Simulation summary

| formula | space group | system | method | remark | result |
|---|---|---|---|---|---|
| RbTmO2 | R-3m, no. 166 | vanadium on the Tm site | DD-RSH-CAM | 4f levels left out | transition level above valence band (+1/0) 3.05 eV; transition level below conduction band (+1/0) 3.75 eV; transition level below conduction band (0/-1) 1.89 eV |
| CaPd4AuSn2 | R-3m, no. 166 | 197Au Mössbauer parameters | r2SCAN meta-GGA | - | quadrupole splitting (Au) -0.43 mm/s; field gradient Vzz (Au) -4.06 ×10²¹ V/m²; field gradient's asymmetry (Au) 0.00 |
| YCuOSe | P4/nmm | V on Cu's site | r2SCAN with HSE06 band edges | - | transition level above valence band (+2/+1) 0.73 eV; transition level below conduction band (+2/+1) 1.70 eV |
| Sr3Mo2N6 | Imm2 | - | HSE06+SOC | - | undoped carriers of each sign (900 K) 1.1e+15 per cm³ |